rev-vdW-DF2//r²SCAN+rVV10 run on amorphous TiO₂ surface bearing 4.1 OH groups per nm², reaction [C2H3O2]* + Hf(NMe2)4 → NMe2* + [C2H3O2]Hf(NMe2)3* (Hf(NMe2)4 = tetrakis(dimethylamido)hafnium) at a full inhibitor layer of acetic acid (bound by AcOH + OH* → C2H3O2* + H2O; 4.1 per nm²), less one molecule per cell,, surface cell area 1.46 nm² (remark: not checked against measurements; one patch of a glass that a learned potential made; other bonds change too) finished: ΔE_rxn (separated reactants → adsorbed products) = -1.00 eV
RPBE//r²SCAN+rVV10 run on clean W(110) surface, reaction Hthd → thd* + H* (by O-H scission; Hthd = 2,2,6,6-tetramethyl-3,5-heptanedione (enol)), surface cell area 1.48 nm² (remark: not checked against measurements) finished: reaction energy from the separated reactants to the adsorbed products, with the surface annealed = -1.15 eV
RPBE//rev-vdW-DF2 run on the reaction CH4* → CH3* + H* on Si-terminated PtSi(011) (axes b < a < c) (remark: not checked against measurements) finished: ΔE_r (each adsorbed species calculated separately) = -0.95 eV
rev-vdW-DF2 run on the reaction Ir(acac)* + O* → Ir(CH3C(O)CC(CH3)O)* + OH* on Ir(111), acac: acetylacetonate (remark: this method puts whole depositions too far uphill) finished: ΔE_r (each adsorbed species calculated separately) = 0.07 eV
rev-vdW-DF2 run on the reaction Mo(NH2)Cl* + H* → Mo(NH2)* + HCl* on Mo/N-terminated β-Mo2N(001) (remark: this method puts whole depositions too far uphill; the program warned about an electronic state) finished: ΔE_r (each adsorbed species calculated separately) = 2.66 eV
r²SCAN+rVV10 run on stepped 4H-SiC(0001̄) surface with bilayer steps, H-terminated except at the reaction site, reaction CH3* + H* → CH4(g) (recombinative desorption) at an atom of a step's edge and the lower terrace's nearest (Si-CH3 and C-H), 2.62 nm² supercell (remark: not checked against measurements; a state with two lone dangling bonds may have a lower, spin-polarized form) finished: reaction energy including product desorption = 3.20 eV, surface reaction energy excluding product desorption = 3.09 eV, energy of desorption of the gaseous product = 0.11 eV
rev-vdW-DF2 run on reaction cyclo[C(CH2CH3)CH2CHCHCHCH]* → PhEt* + H* on Mo(321), PhEt: ethylbenzene (remark: not checked against measurements) finished: ΔE_r (each adsorbed species calculated separately) = -0.77 eV
r²SCAN+rVV10 run on clean Ru(0001) surface, reaction [C2H3O2]* + Hf(MeCp)2Me(OMe) → Me* + [C2H3O2]Hf(MeCp)2(OMe)* (Hf(MeCp)2Me(OMe) = methoxo(methyl)bis(methylcyclopentadienyl)hafnium) at a full inhibitor layer of acetic acid (bound by AcOH → C2H3O2* + ½ H2; 7.6 per nm²), less one molecule per cell,, surface cell area 1.57 nm² (remark: not checked against measurements) finished: ΔE_rxn (separated reactants → adsorbed products) = -1.25 eV
r²SCAN+rVV10//rev-vdW-DF2 run on reaction Ti(CH3CH(CH3)O)2(NH)* → Ti(CH3CH(CH3)OH)(CH3CH(CH3)O)N* on N/Ti-terminated TiN(100) (remark: this method puts whole depositions too far uphill) finished: ΔE_r (each adsorbed species calculated separately) = 1.72 eV
rev-vdW-DF2//r²SCAN+rVV10 run on a-Si₃N₄ with 4.3 NH₂/nm² and 4.3 NH/nm², reaction N-H* + Ru(EtCp)2 → N-Ru(EtCp)* + EtCpH (Ru(EtCp)2 = bis(ethylcyclopentadienyl)ruthenium) at a full inhibitor layer of butanoic acid (bound by nPrCOOH + NH2* → C4H7O2* + NH3; 4.3 per nm²), less one molecule per cell,, surface cell area 1.16 nm² (remark: not checked against measurements; its edge-sharing tetrahedra may be unusually reactive; one patch of a glass that a learned potential made; the separated products may be too high; the slab has a lower form) finished: overall reaction energy, separated reactants to separated products = 2.34 eV
optB88-vdW//rev-vdW-DF2 run on Al(CH₃)Br dissociation into AlBr and CH₃ on the Al-terminated (110) surface of γ-TiAl (remark: this method puts whole depositions too far uphill) finished: ΔE_r (each adsorbed species calculated separately) = 0.36 eV
rev-vdW-DF2//r²SCAN+rVV10 run on bare Cu(111), reaction toluidine → C7H8N* + H* (by N-H scission; toluidine = p-toluidine), 0.88 nm² cell (remark: not checked against measurements) finished: reaction energy from the separated reactants to the adsorbed products, with the surface annealed = -0.37 eV
r²SCAN+rVV10 run on clean a-InGaZnO₄, etch step *Zn + *OH + HBr(g) → *Zn-Br + H2O(g) (HBr turning OH into H2O, with its Br going to Zn; once the site has reacted with 1 HBr), 1.16 nm² supercell (remark: not checked against measurements; one patch of a glass that a learned potential made) finished: overall reaction energy, separated reactants to separated products = 0.46 eV
rev-vdW-DF2 run on decomposition of chemisorbed or physisorbed CHNH to surface-bound HCN and H on Ni/Si-terminated NiSi(111) (remark: not checked against measurements) finished: ΔE_r (each adsorbed species calculated separately) = -0.21 eV
RPBE//rev-vdW-DF2 run on SiI₃CH₃* → SiI₂CH₃* + I* on the Si-terminated tetragonal MoSi₂(112) surface (remark: not checked against measurements) finished: ΔE_r (each adsorbed species calculated separately) = -1.50 eV
RPBE//rev-vdW-DF2 run on decomposition of chemisorbed or physisorbed CH₂CCHC to surface-bound CHCCHC and H on Al/Ir-terminated IrAl(110) (remark: not checked against measurements) finished: ΔE_r (each adsorbed species calculated separately) = -0.18 eV